{"formula": "CsFeO2", "sg": "Ima2", "xc": "a switching path (energies and Berry phases in r2SCAN+U)", "ideal switching field [MV/cm]": 181.8}
{"formula": "Mg(OH)2·H2O", "sg": "P1", "xc": "a switching path (energies and Berry phases in r2SCAN+rVV10)", "ideal switching field [MV/cm]": 318.0}
{"formula": "CrGeO3(OH)", "sg": "Pm", "xc": "a switching path (energies and Berry phases in r2SCAN+U)", "ideal switching field [MV/cm]": 18.8}